Simulation summary

Q: What does r²SCAN+rVV10 give for BF3 on the fluorinated (111) surface of bixbyite Y2O3 carrying 3.1 bridging F atoms per nm² (adsorbed as the whole molecule, 0.52 per square nanometre)?
A: The shortest F-Y bond length between adsorbate and surface is 2.40 Å, the shortest B-O bond length between adsorbate and surface is 1.42 Å and the largest adsorption-induced change in B-F bond length is 0.127 Å.